DFT results

Crystal & Symmetry & Theory & Result \\
\hline
MnMoAl & P4/nmm, No. 129 & GGA-PBEsol & elastic constant C$_{33}$ 271.6 GPa; elastic constant C$_{44}$ 105.7 GPa; ν (Hill average) 0.294; v$_{L}$ (polycrystal) 6.657 km s⁻¹; transverse sound velocity v$_{t}$ of the polycrystalline aggregate 3.595 km s⁻¹; θ$_{D}$ from the mean sound velocity 504.1 K \\
IrNiSi & P4$_{2}$/mmc, No. 131 & GGA-PBEsol & elastic constant C$_{33}$ 399.1 GPa; elastic constant C$_{44}$ 64.84 GPa; free-carrier plasma energy averaged over all directions 6.063 eV; intraband plasma energy for polarisation parallel to the basal plane 6.375 eV; ω$_{p}$ ∥ c 5.385 eV; orientation-averaged ρλ product 10.39 10⁻¹⁶ Ω m² \\
Y3ScCu4 & P4/mmm & GGA-PBEsol & elastic constant C$_{33}$ 134.8 GPa; elastic constant C$_{44}$ 40.89 GPa; ν (Hill average) 0.289; v$_{L}$ (polycrystal) 4.708 km s⁻¹; transverse sound velocity v$_{t}$ of the polycrystalline aggregate 2.565 km s⁻¹; θ$_{D}$ from the mean sound velocity 318.4 K \\
LaIrGa$_{5}$ & P4/mmm, No. 123 & HSE03 & elastic constant C$_{33}$ 171.1 GPa; elastic constant C$_{44}$ 55.33 GPa; ν (Hill average) 0.238; v$_{L}$ (polycrystal) 4.517 km s⁻¹; transverse sound velocity v$_{t}$ of the polycrystalline aggregate 2.650 km s⁻¹; θ$_{D}$ from the mean sound velocity 324.5 K \\
SrYInSnO$_{6}$ & R3, No. 146 & GGA-PBEsol & elastic constant C$_{33}$ 178.7 GPa; elastic constant C$_{44}$ 51.74 GPa; ν (Hill average) 0.324; v$_{L}$ (polycrystal) 5.932 km s⁻¹; transverse sound velocity v$_{t}$ of the polycrystalline aggregate 3.030 km s⁻¹; θ$_{D}$ from the mean sound velocity 419.0 K \\
Hf3Se2 & I4/mmm & HSE06+D3(BJ) & elastic constant C$_{33}$ 104.8 GPa; elastic constant C$_{44}$ 70.29 GPa; ν (Hill average) 0.200 \\
Nb$_{3}$Mo$_{2}$Co & P4/mmm, No. 123 & GGA-PBEsol & elastic constant C$_{33}$ 372.8 GPa; elastic constant C$_{44}$ 36.94 GPa; ν (Hill average) 0.373; v$_{L}$ (polycrystal) 5.719 km s⁻¹; transverse sound velocity v$_{t}$ of the polycrystalline aggregate 2.575 km s⁻¹; θ$_{D}$ from the mean sound velocity 346.5 K \\
Cs$_{2}$RbZn$_{3}$H$_{9}$ & R$\bar{3}$m, No. 166 & GGA-PBEsol & elastic constant C$_{33}$ 93.17 GPa; elastic constant C$_{44}$ 13.96 GPa; ν (Hill average) 0.266; v$_{L}$ (polycrystal) 3.621 km s⁻¹; transverse sound velocity v$_{t}$ of the polycrystalline aggregate 2.044 km s⁻¹; θ$_{D}$ from the mean sound velocity 282.4 K \\
FrAgCuPo$_{2}$ & I$\bar{4}$m2, No. 119 & GGA-PBEsol & elastic constant C$_{33}$ 30.71 GPa; elastic constant C$_{44}$ 7.45 GPa; ν (Hill average) 0.364; v$_{L}$ (polycrystal) 2.055 km s⁻¹; transverse sound velocity v$_{t}$ of the polycrystalline aggregate 0.949 km s⁻¹; θ$_{D}$ from the mean sound velocity 100.3 K \\
CaNb2Ru3 & P4/mmm & GGA-PBEsol & elastic constant C$_{33}$ 205.2 GPa; elastic constant C$_{44}$ 60.04 GPa; free-carrier plasma energy averaged over all directions 2.506 eV; intraband plasma energy for polarisation parallel to the basal plane 2.560 eV; ω$_{p}$ ∥ c 2.395 eV; orientation-averaged ρλ product 31.61 10⁻¹⁶ Ω m² \\
ScZrTi$_{2}$P$_{2}$ & I4mm, No. 107 & GGA-PBEsol & elastic constant C$_{33}$ 298.8 GPa; elastic constant C$_{44}$ 96.34 GPa; ν (Hill average) 0.247; v$_{L}$ (polycrystal) 7.131 km s⁻¹; transverse sound velocity v$_{t}$ of the polycrystalline aggregate 4.135 km s⁻¹; θ$_{D}$ from the mean sound velocity 542.2 K \\
Rh$_{2}$AgZn$_{3}$ & P4/mmm, No. 123 & GGA-PBEsol & elastic constant C$_{33}$ 224.9 GPa; elastic constant C$_{44}$ 89.36 GPa; free-carrier plasma energy averaged over all directions 5.261 eV; intraband plasma energy for polarisation parallel to the basal plane 5.599 eV; ω$_{p}$ ∥ c 4.511 eV; orientation-averaged ρλ product 14.08 10⁻¹⁶ Ω m² \\
K$_{3}$HF$_{2}$ & P$\bar{3}$m1, No. 164 & LDA & elastic constant C$_{33}$ 49.14 GPa; elastic constant C$_{44}$ 23.24 GPa; ν (Hill average) 0.268; v$_{L}$ (polycrystal) 4.839 km s⁻¹; transverse sound velocity v$_{t}$ of the polycrystalline aggregate 2.724 km s⁻¹; θ$_{D}$ from the mean sound velocity 343.9 K \\
HfZrN2O & I4mm & GGA-PBEsol & elastic constant C$_{33}$ 273.0 GPa; elastic constant C$_{44}$ 19.30 GPa; ν (Hill average) 0.383; v$_{L}$ (polycrystal) 5.985 km s⁻¹; transverse sound velocity v$_{t}$ of the polycrystalline aggregate 2.608 km s⁻¹; θ$_{D}$ from the mean sound velocity 338.9 K \\
TiWSSe$_{3}$ & P3m1, No. 156 & rVV10 & elastic constant C$_{33}$ 52.21 GPa; elastic constant C$_{44}$ 8.51 GPa; ν (Hill average) 0.280 \\
Ti$_{2}$NbV$_{3}$N$_{6}$ & R3, No. 146 & GGA-PBEsol & elastic constant C$_{33}$ 737.4 GPa; elastic constant C$_{44}$ 242.1 GPa; ν (Hill average) 0.224; v$_{L}$ (polycrystal) 9.737 km s⁻¹; transverse sound velocity v$_{t}$ of the polycrystalline aggregate 5.809 km s⁻¹; θ$_{D}$ from the mean sound velocity 913.1 K \\
Hf$_{2}$InN & P6$_{3}$/mmc, No. 194 & GGA-PBEsol & elastic constant C$_{33}$ 255.4 GPa; elastic constant C$_{44}$ 102.9 GPa; ν (Hill average) 0.241; v$_{L}$ (polycrystal) 4.844 km s⁻¹; transverse sound velocity v$_{t}$ of the polycrystalline aggregate 2.829 km s⁻¹; θ$_{D}$ from the mean sound velocity 367.5 K \\
HfSn$_{4}$Se$_{9}$Te & P3m1, No. 156 & rVV10 & elastic constant C$_{33}$ 34.45 GPa; elastic constant C$_{44}$ 8.89 GPa; ν (Hill average) 0.288 \\
V$_{4}$InZnC$_{2}$ & P$\bar{6}$m2, No. 187 & GGA-PBEsol & elastic constant C$_{33}$ 290.7 GPa; elastic constant C$_{44}$ 116.0 GPa; ν (Hill average) 0.218; v$_{L}$ (polycrystal) 6.943 km s⁻¹; transverse sound velocity v$_{t}$ of the polycrystalline aggregate 4.168 km s⁻¹; θ$_{D}$ from the mean sound velocity 594.7 K \\
LaRh$_{2}$Si$_{2}$N & I4/mmm, No. 139 & HISS & elastic constant C$_{33}$ 380.8 GPa; elastic constant C$_{44}$ 81.59 GPa; ν (Hill average) 0.297; v$_{L}$ (polycrystal) 6.495 km s⁻¹; transverse sound velocity v$_{t}$ of the polycrystalline aggregate 3.492 km s⁻¹; θ$_{D}$ from the mean sound velocity 465.4 K \\
CsRbHCl & R3m, No. 160 & LC-ωPBE & elastic constant C$_{33}$ 19.35 GPa; elastic constant C$_{44}$ 9.04 GPa; ν (Hill average) 0.259; v$_{L}$ (polycrystal) 2.595 km s⁻¹; transverse sound velocity v$_{t}$ of the polycrystalline aggregate 1.481 km s⁻¹; θ$_{D}$ from the mean sound velocity 149.6 K \\
Zr$_{3}$AlCN & P$\bar{3}$m1, No. 164 & GGA-PBEsol & elastic constant C$_{33}$ 265.5 GPa; elastic constant C$_{44}$ 112.9 GPa; ν (Hill average) 0.230; v$_{L}$ (polycrystal) 7.121 km s⁻¹; transverse sound velocity v$_{t}$ of the polycrystalline aggregate 4.219 km s⁻¹; θ$_{D}$ from the mean sound velocity 562.5 K \\
Au$_{2}$HgPbTe$_{4}$ & I$\bar{4}$2m, No. 121 & GGA-PBEsol & elastic constant C$_{33}$ 54.95 GPa; elastic constant C$_{44}$ 16.23 GPa; ν (Hill average) 0.392; v$_{L}$ (polycrystal) 2.790 km s⁻¹; transverse sound velocity v$_{t}$ of the polycrystalline aggregate 1.178 km s⁻¹; θ$_{D}$ from the mean sound velocity 123.2 K \\
KScCdF$_{6}$ & P312, No. 149 & GGA-PBEsol & elastic constant C$_{33}$ 23.44 GPa; elastic constant C$_{44}$ 11.92 GPa; ν (Hill average) 0.312; v$_{L}$ (polycrystal) 3.683 km s⁻¹; transverse sound velocity v$_{t}$ of the polycrystalline aggregate 1.924 km s⁻¹; θ$_{D}$ from the mean sound velocity 247.5 K \\
Cu2GaAlO4 & P-6m2 & GGA-PBEsol & elastic constant C$_{33}$ 538.7 GPa; elastic constant C$_{44}$ 34.90 GPa; ν (Hill average) 0.320; v$_{L}$ (polycrystal) 6.860 km s⁻¹; transverse sound velocity v$_{t}$ of the polycrystalline aggregate 3.532 km s⁻¹; θ$_{D}$ from the mean sound velocity 539.5 K \\
LiGaSe$_{2}$ & P$\bar{4}$m2, No. 115 & GGA-PBEsol & elastic constant C$_{33}$ 55.27 GPa; elastic constant C$_{44}$ 15.36 GPa; ν (Hill average) 0.322; v$_{L}$ (polycrystal) 3.856 km s⁻¹; transverse sound velocity v$_{t}$ of the polycrystalline aggregate 1.976 km s⁻¹; θ$_{D}$ from the mean sound velocity 232.5 K \\
TaNb$_{2}$SiC$_{4}$ & P3m1, No. 156 & GGA-PBEsol & elastic constant C$_{33}$ 367.1 GPa; elastic constant C$_{44}$ 45.72 GPa; ν (Hill average) 0.348; v$_{L}$ (polycrystal) 6.530 km s⁻¹; transverse sound velocity v$_{t}$ of the polycrystalline aggregate 3.150 km s⁻¹; θ$_{D}$ from the mean sound velocity 448.4 K \\
B$_{3}$AlAsSb$_{3}$ & P3m1, No. 156 & HSE & elastic constant C$_{33}$ 245.5 GPa; elastic constant C$_{44}$ 50.20 GPa; ν (Hill average) 0.228; Vickers hardness predicted by an empirical model 8.991 GPa; v$_{L}$ (polycrystal) 5.593 km s⁻¹; transverse sound velocity v$_{t}$ of the polycrystalline aggregate 3.319 km s⁻¹ \\
ZrGe$_{2}$O$_{6}$ & P$\bar{3}$1m, No. 162 & GGA-PBEsol & elastic constant C$_{33}$ 307.8 GPa; elastic constant C$_{44}$ 143.6 GPa; ν (Hill average) 0.277; v$_{L}$ (polycrystal) 8.073 km s⁻¹; transverse sound velocity v$_{t}$ of the polycrystalline aggregate 4.486 km s⁻¹; θ$_{D}$ from the mean sound velocity 679.9 K \\
BeAl$_{2}$SiN$_{4}$ & I$\bar{4}$2m, No. 121 & GGA-PBEsol & elastic constant C$_{33}$ 336.6 GPa; elastic constant C$_{44}$ 193.8 GPa; ν (Hill average) 0.233; v$_{L}$ (polycrystal) 11.00 km s⁻¹; transverse sound velocity v$_{t}$ of the polycrystalline aggregate 6.491 km s⁻¹; θ$_{D}$ from the mean sound velocity 1014 K \\
YCuOSe & P4/nmm, No. 129 & LDA & elastic constant C$_{33}$ 121.5 GPa; elastic constant C$_{44}$ 32.78 GPa; ν (Hill average) 0.310; v$_{L}$ (polycrystal) 4.879 km s⁻¹; transverse sound velocity v$_{t}$ of the polycrystalline aggregate 2.560 km s⁻¹; θ$_{D}$ from the mean sound velocity 342.6 K \\
KInO$_{2}$ & P$\bar{3}$m1, No. 164 & GGA-PBEsol & elastic constant C$_{33}$ 203.1 GPa; elastic constant C$_{44}$ 23.84 GPa; ν (Hill average) 0.292; v$_{L}$ (polycrystal) 5.346 km s⁻¹; transverse sound velocity v$_{t}$ of the polycrystalline aggregate 2.896 km s⁻¹; θ$_{D}$ from the mean sound velocity 393.4 K \\